B$_{3}$NP$_{2}$ (Imm2, no. 44) | DFT-PBEsol | longitudinal sound velocity v$_{l}$ (polycrystalline) 12.09 km s⁻¹ | polycrystalline transverse sound velocity 7.765 km s⁻¹ | θ$_{D}$ from elastic constants 1198 K
rock-salt ScS | MACE-MPA-0 (machine-learned potential) | longitudinal sound velocity v$_{l}$ (polycrystalline) 7.199 km s⁻¹ | polycrystalline transverse sound velocity 4.139 km s⁻¹ | θ$_{D}$ from elastic constants 525.9 K
ZnTe, -0.5% equibiaxial strain in (110) | DFT-PBEsol | longitudinal sound velocity v$_{l}$ (polycrystalline) 3.855 km s⁻¹ | polycrystalline transverse sound velocity 2.046 km s⁻¹ | θ$_{D}$ from elastic constants 225.0 K; vs experimental value: unstrained ZnTe (F-43m): longitudinal speed of sound = 3.8 km/s (298 K), Debye temperature = 223 K
AlB$_{3}$P$_{4}$ (P$\bar{4}$3m, no. 215) | PET-OMAD-S (machine-learned potential) | longitudinal sound velocity v$_{l}$ (polycrystalline) 9.466 km s⁻¹ | polycrystalline transverse sound velocity 5.612 km s⁻¹ | θ$_{D}$ from elastic constants 773.6 K
VWSi$_{4}$ (Cmmm, no. 65) | DFT-PBEsol | longitudinal sound velocity v$_{l}$ (polycrystalline) 7.660 km s⁻¹ | polycrystalline transverse sound velocity 4.780 km s⁻¹ | θ$_{D}$ from elastic constants 667.2 K
TiCuAl (F$\bar{4}$3m, no. 216) | DFT-PBEsol | longitudinal sound velocity v$_{l}$ (polycrystalline) 6.503 km s⁻¹ | polycrystalline transverse sound velocity 3.624 km s⁻¹ | θ$_{D}$ from elastic constants 478.6 K
YAlN2 (P3m1), -1% biaxial strain in the (0001) plane | DFT-PBEsol | longitudinal sound velocity v$_{l}$ (polycrystalline) 6.787 km s⁻¹ | polycrystalline transverse sound velocity 3.089 km s⁻¹ | θ$_{D}$ from elastic constants 430.5 K
BaPt2 (Fd-3m) | PET-OMAD-S (machine-learned potential) | longitudinal sound velocity v$_{l}$ (polycrystalline) 3.490 km s⁻¹ | polycrystalline transverse sound velocity 1.766 km s⁻¹ | θ$_{D}$ from elastic constants 214.9 K